First-principles data

MgMnTeO$_{6}$ in P312, at 8 GPa; PBEsol (remark: not the ground state); atomic volume: 10.2 Å³ per atom
HfSTe in P2/m; PET-MAD-S 1.6 (machine-learned potential) (remark: doubtful: it includes the strain energy of another functional's geometry); relative energy vs. the R$\bar{3}$m polymorph: -11.51 meV/atom
Pt$_{2}$ZnSn$_{4}$ in R$\bar{3}$m; PET-OMAD-S (machine-learned potential); elastic tensor component C$_{44}$: 27.68 GPa; Poisson's ratio (Hill): 0.368; polycrystalline P-wave velocity: 3.495 km s⁻¹; polycrystalline shear wave velocity: 1.598 km s⁻¹; Debye temperature Θ$_{D}$ from the average sound velocity: 193.1 K
Na$_{2}$Sb$_{2}$SeS$_{3}$ in C2/m; LDA (remark: doubtful: it includes the strain energy of another functional's geometry); formation energy from the elements: -0.76 eV per atom